AgNiPt₄(101) slab (P4/mmm, #123), 8.0 Å film | DFT-r2SCAN | density of electronic states g(E) within roughly 0.2 eV on either side of the Fermi level: 0.805 states/eV per atom | degree of spin polarisation around E_F: -15.99 % | maximum local spin moment: 1.234 Bohr magnetons
ZrSc₂O(100) slab (Cmmm, #65), 4.8 Å film | r²SCAN+D3(BJ)-ATM | density of electronic states g(E) within roughly 0.2 eV on either side of the Fermi level: 1.121 states/eV per atom
CuRh₄Hf₅ (P4/mmm, #123) | vdW-DF3-opt2 | density of electronic states g(E) within roughly 0.2 eV on either side of the Fermi level: 0.794 states/eV per atom
ScYMg(100) slab (P4/nmm, #129), 5.0 Å film | DFT-PBEsol | density of electronic states g(E) within roughly 0.2 eV on either side of the Fermi level: 1.724 states/eV per atom